Calculated properties

crystal & symmetry & system & method & remark & result \\
\hline
sapphire (Al$_2$O$_3$) & - & ($\mathrm{Ge_{Al}}$ + $\mathrm{Hf_{Al}}$) complex, charge 0, atom: Ge with 3 O at 1.87 Å, part of the defect & PBEsol ΔSCF on r2SCAN geometries & such values missed their lab check & Ge 2p core-level shift with respect to Ge_Al in the +1 charge state -2.13 eV \\
cubic Y$_2$O$_3$ & Ia$\bar{3}$ & ($\mathrm{F_{O}}$ + $\mathrm{Ge_{Y}}$) complex, charge +2, on the Y site with 6 O at 2.25 to 2.33 Å, atom: Ge with 4 O at 1.80 to 1.83 Å, part of the defect & r2SCAN ΔSCF & such values missed their lab check & Ge 2p core-level shift with respect to Ge_Y in the +1 charge state 0.27 eV; initial-state component of the Ge 2p XPS chemical shift, referenced to germanium substituting for yttrium in the +1 charge state 0.25 eV; final-state screening term in ΔE$_B$(Ge 2p) relative to Ge_Y(q = +1) 0.02 eV \\
pseudomorphic Si0.5Ge0.5 on Si(001) & - & Ge atom (bonded to 3 Si at 2.39 to 2.59 Å and 1 Ge at 2.51 Å; 2.1 Å from the defect's centre; 2.1 Å into the Si0.5Ge0.5 from the interface) at a Ge vacancy (charge -2; 0.7 Å into the Si0.5Ge0.5 from the interface) in a stack & r2SCAN ΔSCF on HSE06 geometries & atoms' shifts narrowly missed their lab check; one small model of the interface & Ge 2p core-level shift relative to the mean binding energy inside defect-free Si$_{0.5}$Ge$_{0.5}$ -0.78 eV \\